intermetallic Sr3Zn2In4(001) surface (space group C2/m, monoclinic), In-terminated, with Zn beneath by r2SCAN => surface energy 0.52 J/m2